{"formula": "Al2AsN", "sg": "P4/mmm", "xc": "DFT (LDA)", "energy of mixing from AlN and AlAs in the Fm-3m structure [meV/atom]": 838.9}